crystal, space group, case, functional, remark, surface formation energy [J m⁻²]
RhBaGe3 (1 0 0), "I4mm, #107", thickness t = 9.0 Å, LDA, doubtful: it includes the strain energy of another functional's geometry, 1.1